DFT results

C40 TaSi2 (P6422), (11-21) surface; BEEF-vdW, on RPBE's structures; E_ads(O) from BEEF-vdW: -1.31 eV
La₅PdSe₄ (I4/mmm), (001) slab; BEEF-vdW, on RPBE's structures; E_ads(O) from BEEF-vdW: -1.58 eV; BEEF-vdW adsorption energy of CO: -0.58 eV; oxygen adsorption energy minus CO adsorption energy calculated with the BEEF-vdW functional: -0.99 eV